compound, symmetry, theory, volume [Å³ per atom]
Ti3Pd2InO, Fd-3m, DFT (PBEsol), 14.5